First-principles data

PEt3 adsorbed on hydroxylated α-Al2O3(0001), with 15.3 bridging OH per nm², intact molecule, surface coverage 0.73 nm^-2 by ωB97M-V//r2SCAN+rVV10 (remark: not checked against measurements) → adsorption energy (negative if bound) -0.81 eV